First-principles data

According to DFT-PBEsol, the V$_{\mathrm{Pd}}^{0}$ defect (site 1 of 3) in Ba$_{2}$Pd$_{9}$Sr (C2/m, monoclinic) (36-atom supercell, elemental reference states) (remark: doubtful: it relaxed to a cell whose proportions differ from the given one's by over 8%) has a ΔE$_{f}$ of 1.35 eV.

At the HISS level, LaAg3Zn2 (P6/mmm) shows an average DOS within approximately ±0.4 eV of the Fermi level of 0.458 states/eV per atom.

According to PET-OMat-S (machine-learned potential), BiIrY (P-62m, hexagonal) has a mean atomic volume of 22.7 Å³ per atom.

At the DFT-PBEsol level, the (001) surface of La2Pd2Au3 (C2/m) (6.7 Å film) shows a work function of 4.66 eV.

At the DFT-HSE06 level, La6Cu3Zn10In2Ga9 (P2) (close pair) (remark: doubtful: the average over energy may be far from the value at the Fermi level itself, and can even change the other way) shows an average DOS within approximately ±0.4 eV of the Fermi level of 0.307 states/eV per atom.

At the DFT-PBEsol level, S$_{2}$Se$_{3}$Sn$_{6}$ (C2/m, monoclinic) (remark: doubtful: the cell and its end members may not have kept one structure) shows an excess enthalpy over a mechanical mixture of C2/m Sn$_{6}$S$_{5}$ and C2/m Sn$_{6}$Se$_{5}$ of -3.611 meV atom⁻¹.

According to HSE12s, the (100) surface of Au8In (C2/m) (17.2 Å film) has an average DOS within approximately ±0.2 eV of the Fermi level of 0.240 states/eV per atom.

At the DFT-PBEsol level, CoPtNiCuAl4 (I4mm) shows an average DOS within approximately ±0.4 eV of the Fermi level of 0.379 states/eV per atom, a spin polarization P close to the Fermi level of -7.20 %, a maximum spin magnetic moment on a single atom of 0.772 μ_B and an excess enthalpy over a mechanical mixture of P4mm Co$_{2}$NiCuAl$_{4}$ and P4mm Pt$_{2}$NiCuAl$_{4}$ of 3.870 meV atom⁻¹.